DFT results

orthorhombic Fe5 In1 in Cmmm
functional: hybrid DFT (HSE06)
density of electronic states g(E) within roughly 0.2 eV on either side of the Fermi level: 0.352 states/eV per atom
spin polarization near E_F: -34.80 %
highest spin magnetic moment among all atomic sites: 3.137 μB

orthorhombic Hf3 In1 P1 in Cmcm, +2.4% uniaxial strain along [010], other dimensions held
functional: hybrid DFT (HSE06)
density of electronic states g(E) within roughly 0.2 eV on either side of the Fermi level: 0.530 states/eV per atom

orthorhombic Te1 Zr2 in Cmcm
functional: hybrid DFT (HSE06)
density of electronic states g(E) within roughly 0.2 eV on either side of the Fermi level: 0.405 states/eV per atom

cubic Al1 Cr4 W1 in F-43m
functional: DFT-LDA
density of electronic states g(E) within roughly 0.2 eV on either side of the Fermi level: 0.624 states/eV per atom

tetragonal Ag2 Pd5 Te1 in I4mm
functional: hybrid DFT (HSE06)
density of electronic states g(E) within roughly 0.2 eV on either side of the Fermi level: 0.258 states/eV per atom

MgCu2O3 in Cmmm
functional: hybrid DFT (HSE06)
density of electronic states g(E) within roughly 0.2 eV on either side of the Fermi level: 0.281 states/eV per atom

tetragonal Fe2 Mn1 Ni1 in P4/mmm
functional: OFR2
remark: doubtful
density of electronic states g(E) within roughly 0.2 eV on either side of the Fermi level: 0.914 states/eV per atom
⟨v_F⟩: 3.378 10⁵ m/s
spin polarization near E_F: 16.92 %
highest spin magnetic moment among all atomic sites: 2.102 μB

MnAgIn2Te4 in I-42m
functional: DFT-LDA
density of electronic states g(E) within roughly 0.2 eV on either side of the Fermi level: 0.357 states/eV per atom
spin polarization near E_F: -79.81 %
highest spin magnetic moment among all atomic sites: 3.704 μB

cubic Fe1 In1 Mn6 O2 in Fm-3m
functional: MS-B86bl
density of electronic states g(E) within roughly 0.2 eV on either side of the Fermi level: 0.475 states/eV per atom
spin polarization near E_F: 12.82 %
highest spin magnetic moment among all atomic sites: 3.293 μB

orthorhombic Mo1 Nb1 Ni1 Pt1 in Pmmm
functional: DFT (PBEsol)
density of electronic states g(E) within roughly 0.2 eV on either side of the Fermi level: 0.787 states/eV per atom
⟨v_F⟩: 3.817 10⁵ m/s

trigonal Re7 V2 in P-3m1, -0.8% biaxial strain in the (0001) plane
functional: r²SCAN+SOC
density of electronic states g(E) within roughly 0.2 eV on either side of the Fermi level: 0.741 states/eV per atom
energy difference ΔE with respect to the unstrained lattice: 3.724 meV atom⁻¹
direction-averaged in-plane stress σ_ip (positive for tension): -5.231 GPa

Ta2W3 in I4/mmm
functional: HSEsol
density of electronic states g(E) within roughly 0.2 eV on either side of the Fermi level: 0.451 states/eV per atom